Computed values

| compound | system | method | remark | net Cu growth per cycle (100 °C) [atoms/nm²] | net Cu growth per cycle (200 °C) [atoms/nm²] | net Cu growth per cycle (300 °C) [atoms/nm²] | net Cu growth per cycle (400 °C) [atoms/nm²] |
|---|---|---|---|---|---|---|---|
| thermal ALD of Cu on Cu(111) with an Cu(dmap)2 half-cycle followed by a SiH(CH3)3 half-cycle | doses: 10 Pa for 2 s then 100 Pa for 10 s, with 5 s purges, dmap: 1-dimethylamino-2-propoxide | a mean-field microkinetic model on optB88-vdW//rev-vdW-DF2 (worse than guessing on published processes) | this model missed its lab check; depends on steps whose barriers are unknown; deposition by the precursor itself is probably false at low temperatures; the precursor already loosens a ligand as it lands; the model has no sink for the precursor's carbon, so any that stays limits growth; unlimited, CVD-like growth from an endless supply of gas | 88 | 8300 | 120000 | 120000 |